First-principles data

CH3CH2I* dissociation to CH2CH2I* + H* at the (110) surface of tungsten
functional: harmonic transition-state theory on r2SCAN+rVV10//rev-vdW-DF2
remark: the same calculation in rev-vdW-DF2 missed its lab check on barriers; further bonds break past the saddle
log₁₀ of the forward rate constant k_f (s⁻¹) at 200 °C: 12.5
log₁₀ of the forward rate constant k_f (s⁻¹) at 300 °C: 12.4
log₁₀ of the forward rate constant k_f (s⁻¹) at 400 °C: 12.4
log₁₀(k_−1/s⁻¹), reverse step, per site with θ = 1 for each reacting adsorbate, T = 300 °C: 5.4
log10 of the reactive sticking coefficient at 300 °C: 0.0

the reaction CH3NH* → CH3* + NH* on Ru(0001)
functional: harmonic transition-state theory on optB88-vdW//rev-vdW-DF2
remark: the same calculation in rev-vdW-DF2 missed its lab check on barriers
log₁₀ of the forward rate constant k_f (s⁻¹) at 200 °C: 0.0
log₁₀ of the forward rate constant k_f (s⁻¹) at 300 °C: 2.3
log₁₀ of the forward rate constant k_f (s⁻¹) at 400 °C: 3.9
log₁₀(k_−1/s⁻¹), reverse step, per site with θ = 1 for each reacting adsorbate, T = 300 °C: -5.7

reaction Ir(acac)3* → Ir(acac)2* + acac* on Ir(111) precovered with 1.9 acac per nm², 1.61 nm² cell, acac: acetylacetonate
functional: harmonic transition-state theory on r2SCAN+rVV10//rev-vdW-DF2
remark: the same calculation in rev-vdW-DF2 missed its lab check on clean surfaces' barriers; the barrier may be too high, as the path starts above the reactants' lowest state; DFT didn't follow the whole path; may be too fast, as any rise to the separated fragments isn't counted
log₁₀ of the forward rate constant k_f (s⁻¹) at 200 °C: -6.9
log₁₀ of the forward rate constant k_f (s⁻¹) at 300 °C: -4.1
log₁₀ of the forward rate constant k_f (s⁻¹) at 400 °C: -2.1
log10 of the reactive sticking probability at 300 °C, assuming no blocking by the layer: -13.0

C–H scission of CpH* to (Cp)* and H* over the RhAl(110) facet terminated by aluminum and rhodium
functional: harmonic transition-state theory on RPBE//rev-vdW-DF2
log₁₀ of the forward rate constant k_f (s⁻¹) at 200 °C: 4.1
log₁₀ of the forward rate constant k_f (s⁻¹) at 300 °C: 5.8
log₁₀ of the forward rate constant k_f (s⁻¹) at 400 °C: 6.9
log₁₀(k_−1/s⁻¹), reverse step, per site with θ = 1 for each reacting adsorbate, T = 300 °C: 4.2
log10 of the reactive sticking coefficient at 300 °C: -9.2

POF3* dissociation to PF3* + O* at the (111) surface of rhodium
functional: harmonic transition-state theory on r2SCAN+rVV10//rev-vdW-DF2
remark: the same calculation in rev-vdW-DF2 missed its lab check on barriers; the slab's lower magnetic state isn't used
log₁₀ of the forward rate constant k_f (s⁻¹) at 200 °C: 11.3
log₁₀ of the forward rate constant k_f (s⁻¹) at 300 °C: 11.6
log₁₀ of the forward rate constant k_f (s⁻¹) at 400 °C: 11.8
log₁₀(k_−1/s⁻¹), reverse step, per site with θ = 1 for each reacting adsorbate, T = 300 °C: 4.4
log10 of the reactive sticking coefficient at 300 °C: -0.1

H2* + F* → HF* + H* on tetragonal WSi2 (112), Si-terminated surface
functional: harmonic transition-state theory on optB88-vdW//rev-vdW-DF2
remark: the same calculation in rev-vdW-DF2 missed its lab check on barriers
log10(k_f/s⁻¹) at 200 °C, per site at unit coverages: -9.3
log10(k_f/s⁻¹) at 300 °C, per site at unit coverages: -6.2
log10(k_f/s⁻¹) at 400 °C, per site at unit coverages: -3.9
log₁₀(k_−1/s⁻¹), reverse step, per site with θ = 1 for each reacting adsorbate, T = 300 °C: 5.7

the reaction CH3OH* + F* → CH3O* + HF* on Mo(110)
functional: harmonic transition-state theory on optB88-vdW//rev-vdW-DF2
remark: the same calculation in rev-vdW-DF2 missed its lab check on barriers; a lower minimum lies just before the saddle
log10(k_f/s⁻¹) at 200 °C, per site at unit coverages: 8.7
log10(k_f/s⁻¹) at 300 °C, per site at unit coverages: 9.5
log10(k_f/s⁻¹) at 400 °C, per site at unit coverages: 10.0

reaction NiCp2* → Ni(Cp)* + (Cp)* on Ni/Si-terminated NiSi(111) precovered with 2.6 Si per nm², periodic surface cell of 1.54 square nanometres
functional: harmonic transition-state theory on rev-vdW-DF2
remark: this method missed its lab check on clean surfaces' barriers; the path may rise further; only an estimate, as no saddle converged; may be too fast, as any rise to the separated fragments isn't counted
log₁₀ of the forward rate constant k_f (s⁻¹) at 200 °C: -2.8
log₁₀ of the forward rate constant k_f (s⁻¹) at 300 °C: 0.0
log₁₀ of the forward rate constant k_f (s⁻¹) at 400 °C: 2.0
log10 of the reactive sticking coefficient at 300 °C: -5.1